Within PBE, orthorhombic In5N8Y3 [Cmm2, #35] (+2.4% biaxial (001) strain at constant perpendicular cell length) is found to have a calculated smallest direct gap of 0.913 eV.
cubic KLaO6Sn2 [Fm-3m, #225] was studied in PBE (remark: doubtful: it includes the strain energy of another functional's geometry), where its total energy with respect to the P4/mmm structure equals 95.58 meV per atom.